[DFT (r2SCAN)] NiSnTe (Pca2_1, #29): mean atomic volume = 21.0 Å^3/atom